DFT-HSE06 gives Mg2S2Te3Zn3 (Cm) a calculated widest gap near the Fermi level of 1.616 eV and a calculated gap between filled and empty levels of 1.616 eV.

DFT-HSE06 predicts that Pb8S4SeTe3 (P-1) has a calculated widest gap near the Fermi level of 0.970 eV and a calculated gap between filled and empty levels of 0.970 eV.

DFT-r2SCAN predicts that the neutral H self-interstitial (H_i) in HK3Te (Pm-3m) (40 atoms per supercell) has a calculated widest gap near the Fermi level of 1.998 eV and a calculated gap between filled and empty levels of 0.000 eV.

r²SCAN0 predicts that Na2CdSnS4 (I-4) has a calculated widest gap near the Fermi level of 4.046 eV and a calculated gap between filled and empty levels of 4.046 eV.

DFT-HSE06 gives Ir on the Sn site (Ir_Sn) in kesterite CZTSe (x_Ir = 12.5%) (remark: doubtful: the cells may be in different spin or electronic states, so their differences needn't come from the stated change) a calculated widest gap near the Fermi level of 0.858 eV. When undoped Cu2ZnSnSe4 (I-4) is measured, the band gap is 1.0 eV (direct).

DD-r²SCANH predicts that a neutral As-on-P antisite defect (As_P) (site 4 of 4) in Al7As4InP4 (Pm) (32 atoms per supercell) has a calculated widest gap near the Fermi level of 2.544 eV and a calculated gap between filled and empty levels of 2.544 eV.

DFT-HSE06 predicts that silicon dioxide (SiO2) (C2) has a calculated widest gap near the Fermi level of 7.488 eV and a calculated gap between filled and empty levels of 7.488 eV. When SiO2 (amorphous, fused silica) is measured, the band gap is 8.9 eV.

HSE03 predicts that a neutral O vacancy (site 2 of 5) in MgCrO4 (C2/m) (24-atom cell) has a calculated widest gap near the Fermi level of 2.447 eV, a calculated gap between filled and empty levels of 2.447 eV, a net spin moment of the cell of 2 μB and a largest spin moment on one atom of 1.546 μB.